Simulation summary

PBEsol run on FeNbSe4 [P2/m], at a pressure of 3 GPa finished: magnetization M = 0.00 Bohr magnetons per atom
PBEsol run on PbSn4S5 [I4/mmm] finished: cell volume per atom = 24.0 Å³ per atom
PBEsol+D3(BJ) run on ordered In0.5Al0.5P [P3m1] finished: Debye temperature from elastic constants = 367.7 K
SevenNet-l3i5 (machine-learned potential) run on ThCr2B6 [Immm], uniaxially strained by -2% along [001] finished: E_strained − E_unstrained = 4.164 meV/atom, uniaxial stress (tension positive) = -6.988 GPa
PBE run on NbV2Si6 [C222] finished: lattice constant a = 4.683 angstrom, cell length b = 8.038 angstrom, c = 6.444 angstrom, crystallographic density Dx = 4.974 g/cc, mean nearest-neighbour (NN) spacing = 2.505 angstrom
r2SCAN run on In2GaP3 [Imm2] finished: formation energy = -0.41 eV per atom
MACE-MPA-0+D3(BJ) (machine-learned potential) run on B3N2P [Cm] (remark: doubtful: it relaxed to a cell whose proportions differ from the given one's by over 8%) finished: B0 = 231 GPa
PBE run on ScTiN2 [Pmmn] finished: longest Sc–X distance (X = first-shell neighbor) = 2.249 angstrom
r2SCAN+rVV10 run on ordered TiSi0.5Ge0.5N2O [P1], +1% equibiaxial strain in (001), other strain components zero (remark: doubtful) finished: CBM effective mass = 2.84 m_0
TPSS run on paraelectric hexagonal YGaO3 finished: CBM effective mass = 0.35 m_0
PBEsol run on YSeH [P-6m2], uniaxially strained by -2.4% along [11-20] finished: cell volume per atom = 15.7 Å³ per atom
PBE run on TiCu [C2/m] finished: magnetization M = 0.16 Bohr magnetons per atom
PBE run on CdZn2Te3 [P3m1], uniaxially strained by -2% along [1-100] (remark: without LO-TO splitting) finished: highest phonon wavenumber at q = 0 (without LO–TO splitting) = 177 cm-1
optB88-vdW run on AgSbHf2O6 [R3] (remark: doubtful: it relaxed to a cell whose proportions differ from the given one's by over 8%) finished: harmonic average of the effective mass of holes over crystal directions = 1.405 m_0
PBE run on VSi [Amm2], uniaxially strained by -0.5% along [001] finished: cell volume per atom = 13.2 Å³ per atom
PBE run on RhPd2 [C2/m] finished: cell volume per atom = 14.9 Å³ per atom